formula; symmetry; theory; result
Cl8TlV2; #12; r2SCAN+U+rVV10; C46 -3.0 GPa
cubic Laves phase HoRh2; -; r²SCAN; "C11 237 GPa; C12 140 GPa; C44 84.4 GPa"
In2MoTi5; #139; r²SCAN; "C11 215 GPa; C12 71.8 GPa; C13 92.3 GPa; C33 170 GPa; C44 58.1 GPa; C66 46.6 GPa"
YScZn2; P4/mmm; r²SCAN; "C11 108 GPa; C12 58.8 GPa; C13 52.6 GPa; C33 121 GPa; C44 56.6 GPa; C66 63.5 GPa"
YRu2AlC; Cmcm; r²SCAN; "C11 192 GPa; C12 128 GPa; C13 142 GPa; C22 288 GPa; C23 108 GPa; C33 239 GPa"
MnTa6C3S6; C2/m; r²SCAN; "C11 279 GPa; C12 73.5 GPa; C13 46.6 GPa; C22 280 GPa; C23 46.3 GPa; C33 132 GPa"
Ca2LaO6Sb; #7; r²SCAN; C46 -5.4 GPa
Cr(O2)F4; P-1; r2SCAN+rVV10; "C24 -1.1 GPa; C25 0.4 GPa; C26 2.0 GPa; C34 0.9 GPa; C35 0.7 GPa; C36 -1.6 GPa"